Simulation summary

r2SCAN+SOC predicts that the P_Ge defect in GeSi₄ (space group I4₁/a) (on 1 of 8 sublattice sites) has a ΔE_sub of 0.37 eV.